Simulation summary

With PBEsol ΔSCF on r2SCAN+rVV10 geometries, we obtain for a surface Ir atom (bonded to 9 Ir, and to Cl of the adsorbate; 0.1 Å above the adsorbate-free surface's top heavy atom; one of 2 alike) beside intact adsorbed WCl5 on pristine iridium (111) substrate (surface coverage 0.98 nm⁻²) (remark: its lab check passed, but had no case like this) a core-level Ir 4f7/2 binding energy (from the Fermi level, calibrated to one measured line) of 60.61 eV and a core-level Ir 4f7/2 binding-energy shift (relative to the substrate's own line) of -0.20 eV.